DFT results

Formula; Space group; Theory; Remark; Result
intermetallic Ti4FeRu5; P4/mmm; r2SCAN; metallic, and in good metals electrons carry most of the heat; "bulk over shear modulus 1.99; longitudinal sound speed 6.59 km/s; transverse sound speed 3.61 km/s; mean sound speed 4.03 km/s; Debye temperature 496 K; minimum lattice thermal conductivity 1.3 W/(m K)"
intermetallic HfPdPtIn; F-43m; r2SCAN; -; "electrons per atom (filled shells, Hf 5d) 2.8; band centre from the Fermi level (filled shells, Hf 5d) -3.27 eV; electrons per atom (filled shells, Pd 4d) 9.3; band centre from the Fermi level (filled shells, Pd 4d) -3.59 eV; electrons per atom (filled shells, Pt 5d) 8.9; band centre from the Fermi level (filled shells, Pt 5d) -3.93 eV"
Ta5S8 (tantalum sulfide); P312; r2SCAN+rVV10; -; "mean Bader basin volume (Ta) 13.3 Å³; mean Bader basin volume (S) 21.2 Å³"
Ba2ScNpO6; C2/m; HSE06; -; calculated least direct gap 2.77 eV
Sr3CuFe2O9; P-3m1; r2SCAN; -; mean spins with what they induce (Fe) 2.84 μB
Rh2VGe (rhodium vanadium germanide); I4/mmm; r2SCAN; -; "magnetisation 0.28 T; spin polarisation at Fermi level 50 %"
(C2H6OS)(CH2Cl2); P-1; r2SCAN+SOC; -; "valence spin splitting 0.00 meV; valence spin splitting coefficient α 0.00 eV Å; conduction spin splitting 0.00 meV; conduction spin splitting coefficient α 0.00 eV Å"
Al2SnSe4 (aluminum tin selenide); I4/m; r2SCAN; -; r2SCAN gap without the coupling 0.77 eV
Sr(BrO3)2; Cc; r2SCAN; -; density 3.97 g/cm³
Mn2ZrNbO8 (manganese zirconium niobium oxide); Cmmm; r2SCAN+U; -; "reflectance (450 nm) 22 %; reflectance (550 nm) 25 %; reflectance (633 nm) 20 %; reflectance (650 nm) 19 %"
Tl3AmSe3 (thallium americium selenide); P21/m; r2SCAN+rVV10; -; volume 32.2 Å³ per atom
Ni3Ga; I4/mmm; r2SCAN; -; "absorption of a small sphere in water (400 to 700 nm) 20 μm²/μm³; absorption of a small sphere in water (700 to 1350 nm) 3.8 μm²/μm³"